carbon bisulfide [P4_2/mnm], 2 GPa by rVV10 -> volume 21.9 Å^3/atom
COSe [R3m], +4.5% biaxial strain in the (10-10) plane by r2SCAN+D3(BJ) -> computed bandgap energy 4.45 eV
LuScO3 [R3c] by r2SCAN -> heat of formation -3.83 eV atom⁻¹
rutile vanadium(IV) oxide, ↑↓↑↓ spin order by PBEsol -> relative energy (FM start = 0) 59.98 meV per V atom, N(E) within ~0.4 eV of EF 0.834 states/eV per atom